First-principles data

crystal; space group; system; method; computed band gap Eg [eV]; expt.
La2GeBr2; P-3m1; +1.12% shear strain between [1-100] and [11-20]; TPSSh; 0.7; -
SiF4; C2/c; +1% biaxial strain in the (001) plane; r2SCAN+D3(BJ); 8.9; -
intermetallic FeMnAl2; P4/mmm; -; PBEsol+SOC; 0.0; -
magnesium zirconium fluoride MgZrF6; P4/mmm; +2.4% biaxial strain in the (001) plane; PBE0; 2.6; -
rhodium boride Rh2B; Pnnm; at 4 GPa; rSCAN; 0.0; -
bismuth oxide Bi2O3; P31c; -1.2% biaxial strain in the (0001) plane; HSE06; 2.4; unstrained Bi2O3 (α, monoclinic, P21/c): band gap = 2.85 eV
Al4InGaP4As2; Cm; +3% uniaxial strain along [001]; HSE06; 2.0; -
K2HfHF5; Amm2; at 4 GPa; B3PW91; 7.1; -